DFT results

According to HSE06 hybrid DFT, La2ScTe (Cmme) has a theoretical band gap of 0.00 eV.
According to DFT (PBEsol), Sc2Ni9Ga (P4/mmm) (-2.4% biaxial strain in the (001) plane) has a theoretical band gap of 0.00 eV.
At the DD-RSH-CAM level, gamma-Ni2SiO4 (+3% biaxial strain in the (001) plane) shows a theoretical band gap of 5.72 eV.
According to TM, Ru2FeAl (Fm-3m) (remark: not the ground state) has a theoretical band gap of 0.00 eV.